{"formula": "La2BePdO6", "sg": "R-3", "xc": "DFT-r2SCAN", "heat of formation [eV per atom]": -2.5}
{"formula": "Cu4GeS4", "sg": "P2_1/c", "xc": "r2SCAN+rVV10", "net magnetic moment μ [Bohr magnetons per atom]": 0.0}
{"formula": "half-Heusler ZnLiSb", "xc": "DFT-r2SCAN", "conduction-band effective mass [m_0]": 0.29}
{"formula": "antifluorite Mg2Ge", "sg": "Fm-3m", "lab value": "refractive index = 3.9 (at 550 nm, approximate value)", "xc": "r2SCAN with independent particles and G0W0's gap, at long wavelengths", "long-wavelength birefringence in the independent-particle approximation": 0.000, "static refractive index in the independent-particle approximation": 3.54}
{"formula": "SnCa8O6", "sg": "Cmmm", "xc": "DFT-r2SCAN", "cell volume per atom [Å3/atom]": 18}
{"formula": "Sc2C3N6", "sg": "P6_322", "xc": "DFT-r2SCAN", "high-frequency relative permittivity": 4.33, "lowest optical phonon frequency at Γ [1/cm]": 74, "maximum zone-center phonon frequency with LO-TO splitting [1/cm]": 2274}
{"formula": "LiCsTeO3", "sg": "R3m", "xc": "BEEF-vdW", "heat of formation [eV per atom]": -1.6}
{"formula": "SnCa", "sg": "P4/mmm", "case": "wavelength: 555, thickness: 10", "xc": "PBEsol, for the best-conducting or the mean polarisation", "lowest plasmon energy for the most conductive or the average polarisation [eV]": 11.92}